Ni substituting for Fe in FeGe2 (space group I4/mcm) (1 in 8) was studied in DFT (PBEsol), where its substitution energy equals -0.1 eV.